rutile ZnF2 (space group P42/mnm) (+0.75% shear strain between [001] and [100]) was studied in PET-MAD-S 1.6+D3(BJ) (machine-learned potential), where its energy difference ΔE with respect to the unstrained lattice equals 0.076 meV per atom and its τ_shear equals 0.281 GPa. Within PBEsol, NaPSeTe (space group #156) (on the lattice of NaAsSeTe) is found to have a mean nearest-neighbour distance of 2.600 Å and a ⟨d⟩ from the P site to its 4 NNs of 2.625 Å. Within PET-OMat-S (machine-learned potential), TiBiFe2O6 (space group #146) (-0.75% uniaxial strain along [11-20]) is found to have a V/N of 12.1 Å^3/atom. TiSiC2 (space group P-4m2) was studied in PBEsol, where its Debye temperature Θ_D from the average sound velocity equals 592.7 K. Within r2SCAN, Bi2RuFeO6 (space group #146) is found to have a maximum spin magnetic moment on a single atom of 3.935 μB. Within HSE06, YScAlN3 (space group #8) (+1% uniaxial strain along [010]) is found to have a calculated bandgap of 1.43 eV. Within PBE, W (space group #229) is found to have a D(E) averaged from about 0.2 eV below to about 0.2 eV above E_F of 0.459 states/eV per atom and a Fermi velocity averaged over the Fermi surface of 8.012 10⁵ m/s. PdNi2 (space group #71) (-2% biaxial strain in the (010) plane) was studied in PBEsol, where its V/N equals 11.7 Å^3/atom. Within LDA, YGaAl2N4 (space group #111) is found to have an effective mass of electrons of 0.24 mₑ. NiAs (space group F-43m) was studied in PBEsol (remark: doubtful: it includes the strain energy of another functional's geometry), where its energy relative to the P63/mmc phase equals 405.0 meV per atom. A15 Ti3Sb (-2% uniaxial strain along [110]) was studied in PBE, where its mass density equals 6.213 g/cm^3, its mean nearest-neighbour distance equals 2.682 Å, its shortest Ti–neighbor distance in the first coordination shell equals 2.605 Å, its longest Ti bond length in the first coordination shell equals 3.263 Å and its mean transverse normal strain equals 0.863 %. Within PBE+D3(BJ), AlB5As6 (space group #187) is found to have a formation enthalpy of 0.66 eV atom⁻¹. Within PBEsol+D3(BJ)+SOC, ordered AlAs0.5Sb0.5 (space group #115) is found to have a calculated bandgap of 0.45 eV. A sheet of Mo3WS4Se4 was studied in MS2 (remark: doubtful), where its IP equals 5.35 eV. Li2CuF4 (space group P21/c) was studied in r2SCAN (remark: doubtful), where its orientationally averaged effective hole mass (harmonic average) equals 5.554 mₑ. Within r2SCAN, a sheet of TaPtS3Se (+2% biaxial strain in its plane) is found to have a D(E) averaged from about 0.2 eV below to about 0.2 eV above E_F of 0.628 states/eV per atom.